Simulation summary

RuTiO4 (space group #65), (010) slab, t_film = 6.7 Å
functional: PBE
γ_surf: 0.47 J/m2

CoIrSi2 (space group #4), (001) slab, t_film = 9.2 Å
functional: PBE
workfunction: 4.64 eV

GaNaSe2 (space group #140), (101) slab, t_film = 9.9 Å
functional: PBE+D3(BJ)
calculated bandgap: 1.90 eV

TiMo2ReS8 (space group Pmm2), neutral S vacancy (next to 1 Mo and 2 Ti), 24-atom cell
functional: optB88-vdW
N(E) within ~0.4 eV of EF: 0.381 states/eV per atom

Nb2AsP (space group #7), (010) slab, t_film = 14.5 Å
functional: PBEsol
remark: doubtful: it includes the strain energy of another functional's geometry
γ_surf: 2.16 J/m2

TiZrSi2 (space group #31), (100) slab, t_film = 5.6 Å
functional: LDA
N(E) within ~0.2 eV of EF: 0.538 states/eV per atom

In3AlO6 (space group #146)
functional: PBEsol+D3
remark: doubtful
directionally averaged hole effective mass (harmonic mean): 2.137 mₑ

potarite (HgPd) (space group #123), (110) slab, t_film = 8.5 Å
functional: PBE
calculated bandgap: 0.00 eV

rock-salt quicklime (space group #225), (110) slab, t_film = 6.8 Å
functional: PBE+D3(BJ)
CBM depth below vacuum: 1.47 eV
experiment: CaO (Fm-3m): electron affinity = 1 eV

GeBi2Te4 (space group #166), 2D sheet, 2 ML
functional: r²SCAN+rVV10
calculated bandgap: 0.88 eV
experiment: bulk GeBi2Te4 (R-3m): band gap = 0.18 eV

HfZrSi2S2 (space group Imma)
functional: PET-MAD-S 1.6+D3(BJ) (machine-learned potential)
transverse sound velocity vt of the polycrystalline aggregate: 3.704 km s⁻¹
θD from elastic constants: 478.9 K

rock-salt zirconium nitride, (001) slab, t_film = 13.7 Å
functional: PBEsol
γ_surf: 1.59 J/m2

HfZrO4 (space group C2/m)
functional: PBE+D3(BJ)
unit-cell parameter a: 10.78 Å
unit cell dimension b: 3.246 Å
length of lattice vector c: 5.624 Å
ρ: 6.591 g/cm3
average nearest-neighbor distance: 2.101 Å
conventional unit-cell parameter β: 121.3 °

WTaGe2Si2 (space group #12), (100) slab, t_film = 8.2 Å
functional: r²SCAN
N(E) within ~0.2 eV of EF: 0.631 states/eV per atom

Sn8AuPd, (010) surface slab, film thickness ~12 Å, plane indexed on the ordered lattice
functional: r²SCAN
workfunction: 4.14 eV

Al4PBi2Sb (space group #156)
functional: PBE
cell volume per atom: 29.1 Å3/atom

InCu3O2 (space group R-3m), (0001) surface, 13.1 Å film
functional: PBEsol
γ_surf: 0.12 J/m2

D023 hafnium trialuminide, Zr dopant on a Hf site (ZrHf), 12.5% Zr substitution
functional: LDA
N(E) within ~0.4 eV of EF: 0.277 states/eV per atom

VAlC2 (space group #160), neutral Al self-interstitial (Al_i), 28-atom simulation cell
functional: PBEsol
remark: doubtful: the moment doesn't fit the electron count, so bands are partly filled on this k-mesh
total spin moment per cell: 0.719 μ_B
largest local magnetic moment (spin contribution): 0.115 μ_B

ReMoS4 (space group #8), 2D sheet, 2 ML
functional: PBE+D3(BJ)
workfunction: 4.43 eV

Li8S3O (space group #221)
functional: PBE
εs: 11.9

Sn3Ge3N8 (space group Pm), neutral Sn vacancy (site 1 of 3), 28-atom cell
functional: PBEsol
total spin moment per cell: 4 μ_B
largest local magnetic moment (spin contribution): 0.615 μ_B

Ga3InAs2Sb2 (space group #156), neutral Ga-site vacancy (VGa) (site 2 of 3), referenced to the elemental phases, 32 atoms per supercell, biaxial ε∥ = +1.6% in (0001)
functional: MACE-MPA-0 (machine-learned potential)
E_form: 1.77 eV

ZrSiC2 (space group #156), N dopant on a C site (NC) (site 2 of 6), 1 of 24 replaced
functional: PBEsol
unit-cell parameter a: 3.281 Å
length of lattice vector c: 16.83 Å
mean distance between the dopant and its 4 nearest neighbours: 1.995 Å
lattice volume change on a per-atom basis: -0.386 %